Compound	Theory	Remark	Electron mean free path in the a direction at 295 K, as the ρλ product over the electron-phonon resistivity [nm]	Electron mean free path λ along c at 295 K, from the ρλ product and the phonon-limited resistivity [nm]	Current-weighted electron MFP along a at 295 K [nm]	Current-weighted electron MFP along c at 295 K [nm]
NiAs-type PbPt	r2SCAN+SOC + Boltzmann transport	the same calculation in r2SCAN missed its lab check	5.21	4.77	5.71	5.78